DFT results

crystal  symmetry  system  theory  remark  result
LiH₃O₂  C2/m  -  HSE06+D3  -  hole effective mass m_h* harmonically averaged over directions 3.224 m_0
WMo₂AlN₄  P3m1  -  TM  -  electronic density of states near the Fermi level (within about 0.2 eV) 0.606 states/eV per atom
SrPbScBiO₆  R3  -  r²SCAN  -  computed band gap 1.9 eV
TaV₂Ru  F4̄3m  neutral vanadium vacancy (Vac(V)) (next to 4 Ru and 4 V), simulation box of 32 atoms  r²SCAN+SOC  -  electronic density of states near the Fermi level (within about 0.4 eV) 0.895 states/eV per atom
MgY₂Sc (110) surface  P4mm  film thickness 14.9 Å  LDA  doubtful: it includes the strain energy of another functional's geometry  surface energy γ 1.1 J/m2
ordered Sc₀.₄In₀.₆N (112̄0) surface  R3m  film thickness 5.2 Å  r²SCAN+D3(BJ)-ATM+SOC  -  conduction band minimum below the vacuum level 3.6 eV
Ba₃Ta₂O₇  I4/mmm  -  HSE06  -  ΔE_f -2.9 eV atom⁻¹
α-TeVO₄  -  Ta incorporated on the vanadium sublattice (Ta(V)), site fraction 1/8  r²SCAN  -  energy of substitution -1.3 eV
Rh₄Al  I4/m  -  optPBE-vdW  -  electronic density of states near the Fermi level (within about 0.4 eV) 0.979 states/eV per atom
LaRu (112̄0) surface  P6₃/mmc  film thickness 4.9 Å  PET-MAD-S 1.6 (machine-learned potential)  -  surface energy γ 0.9 J/m2
Sr2CaAu4Ga3  P-4m2  -  HSE12s  -  electronic density of states near the Fermi level (within about 0.4 eV) 0.410 states/eV per atom
Hf2PtGe2  C2/m  Fe substituting for Pt, 16.7% Fe  MS-PBEl  -  electronic density of states near the Fermi level (within about 0.4 eV) 0.410 states/eV per atom